Calculated properties

monoclinic AgAlO8SSe [Cm, No. 8] | PBEsol (remark: doubtful: the cell and its end members may not have kept one structure) | excess enthalpy over a mechanical mixture of C2/m AgAlSe2O8 and C2/m AgAlS2O8 7.459 meV per atom